{"formula": "Ca2LaNbO6 (calcium lanthanum niobium oxide)", "sg": "R3, rhombohedral", "case": "(0001)-plane biaxial strain: -1%", "xc": "HSE06+BSE", "remark": "doubtful", "ground-state direct-exciton binding energy [eV]": 1.099, "lowest optically allowed excitonic transition energy [eV]": 4.639, "index of refraction at 589 nm (excitons included)": 2.140}
{"formula": "CsBrF2", "sg": "Pnnm, orthorhombic", "case": "pressure: 6 GPa", "xc": "HSE06+BSE", "ground-state direct-exciton binding energy [eV]": 2.895, "lowest optically allowed excitonic transition energy [eV]": 3.845}